DFT results

InGaZnO₄ with an amorphous structure, one H2 molecule, at one cell's bottleneck, centred 1.51 Å from the nearest atom of the undisturbed glass, closest contact H to O 1.86 Å; r²SCAN+rVV10 (remark: not checked against measurements; a learned potential made the glass; bonds of the glass change; for the intact gas, which may also react with the glass; the gas reacts beyond the saddle); barrier to permeation (highest point of the easiest path through the glass, relative to the free gas): 1.73 eV; barrier to diffusion (highest point of the easiest path through the glass, relative to the lowest site): 1.72 eV; zero-point correction to the barrier to permeation: 0.17 eV
gas-phase reaction HCl + Si(OCH3)(OSiH3)3 → CH3OH + SiCl(OSiH3)3, second reactant: a molecular model of a methoxy group; surface modeled: silica; transition-state theory with Eckart tunneling on r²SCAN-D4//ωB97X-D3(BJ) (remark: not checked against measurements); log10 of the rate constant in cm³ molecule⁻¹ s⁻¹ (100 °C, high-pressure limit): -25.2; log10 of the rate constant in cm³ molecule⁻¹ s⁻¹ (200 °C, high-pressure limit): -23.0; log10 of the rate constant in cm³ molecule⁻¹ s⁻¹ (300 °C, high-pressure limit): -21.5; log10 of the rate constant in cm³ molecule⁻¹ s⁻¹ (400 °C, high-pressure limit): -20.4
reaction 6 Al(CH3CH(CH2)CH3)3(g) + 1/2 [ScBr3]2(g) → Al3Sc(s) + 3 Al(CH3CH(CH2)CH3)2Br(g) + 12 CH3C(CH2)CH3(g) + 6 H2(g); RPBE//rev-vdW-DF2 (remark: this method missed its lab check, putting depositions too far uphill); electronic reaction energy: 5.37 eV; reaction free energy with each gas at 1 bar (200 °C): -6.57 eV; reaction free energy with each gas at 1 bar (300 °C): -8.69 eV; reaction free energy with each gas at 1 bar (400 °C): -10.83 eV
amorphous InGaZnO_x (In/Ga/Zn molar ratio 3/1/2), O atom (bonded to 3 In and 1 Zn; 2.74 Å from the defect) at an O vacancy (charge 0; the missing O was bonded to 3 In; nearest metals In at 1.3 Å, In at 1.9 Å, In at 2.6 Å, In at 3.6 Å and Zn at 3.8 Å); HSE06 on r²SCAN geometries (remark: such values missed their lab check; a learned potential made the glass); quadrupole coupling C_Q of ¹⁷O: -1.49 MHz
neutral Se atom interacting with a neutral Sb atom in vacuum, lowest electronic state found, positive if the Sb end is positive; scalar-relativistic r²SCAN; dipole moment (1.3 Å apart): -0.90 D; dipole moment (1.4 Å apart): -0.81 D; dipole moment (1.5 Å apart): -0.66 D; dipole moment (1.6 Å apart): -0.45 D; dipole moment (1.8 Å apart): 0.10 D; dipole moment (2 Å apart): 0.72 D
free-standing (101) slab of tetragonal (P42/nmc) Hf₀.₅Zr₀.₅O₂ with 6 cation layers, indexed on a 3.6 × 3.6 × 5.2 Å cell, Hf and Zr in alternate planes, bare, doped with 2 Y for Hf and 1 O vacancy per 45 Å² cell, dopants in the second cation layer; r²SCAN on r²SCAN+rVV10 geometries (remark: not checked against measurements); solution energy (taking up bixbyite Y2O3 and giving off monoclinic HfO2): -0.717 eV per Y; change on doping in the vacuum-level step (face near the dopants minus far face): -1.11 eV
reaction Mo(CH2CHCH2)Cp(CO)* → Mo(CH2CHCH2)(CO)* + (Cp)* on Mo(110); harmonic transition-state theory on optB88-vdW//rev-vdW-DF2 (remark: the same calculation in rev-vdW-DF2 missed its lab check on barriers; DFT didn't follow the whole path); log10 of the forward rate constant in s⁻¹ (200 °C): 3.5; log10 of the forward rate constant in s⁻¹ (300 °C): 5.2; log10 of the forward rate constant in s⁻¹ (400 °C): 6.4; log10 of the backward rate constant in s⁻¹ (300 °C, per site at unit coverages): 1.6
gas-phase dissociation SiCl(OMe)2⁻ → Si(OMe)2 + Cl⁻; ωB97M-V//ωB97X-D3(BJ) (remark: not checked against measurements); dissociation energy at 0 K: 1.18 eV